{"formula": "Ag2LiGaF6", "sg": "Fm-3m", "xc": "SevenNet-0 (machine-learned potential)", "softest optical mode frequency at q = 0 (negative if unstable) [1/cm]": -101.5}
{"formula": "SrGa4Se7", "sg": "C2/c", "xc": "DFT-r2SCAN", "softest optical mode frequency at q = 0 (negative if unstable) [1/cm]": 26.18, "average high-frequency dielectric constant": 5.933, "directionally averaged long-wavelength refractive index": 2.436}
{"formula": "A15 V3Ir", "sg": "Pm-3n", "case": "+3.6% biaxial strain in the (111) plane, other dimensions held", "xc": "DFT-r2SCAN", "softest optical mode frequency at q = 0 (negative if unstable) [1/cm]": 124.8}
{"formula": "PbCdBr2I2", "sg": "C2/m", "case": "+1.12% shear strain between [010] and [001]", "xc": "DFT (LDA)", "softest optical mode frequency at q = 0 (negative if unstable) [1/cm]": 32.57}